DFT (r2SCAN) predicts that LuNiZnSi₂ (space group I4̄m2, tetragonal) has a formation enthalpy of -0.62 eV atom⁻¹.